Calculated properties

Formula	Symmetry	Theory	Result
Mn₂HfF₈	C2/m	r²SCAN+U	largest spin moment within a sphere 4.25 μB
NaOsCl6	P42/m	r²SCAN+rVV10	largest spin moment within a sphere 1.63 μB; best other order less best altermagnet -20 meV per magnetic atom
Mn5Fe	C2/m	r²SCAN	largest spin moment within a sphere 3.69 μB
Sr₂CrPaS₆	P2₁/c	r²SCAN	largest spin moment within a sphere 2.71 μB; mean spin splitting in the top 1 eV of filled states 0.024 eV; mean spin splitting in the bottom 1 eV of empty states 0.010 eV; best other order less best altermagnet 1.4 meV per magnetic atom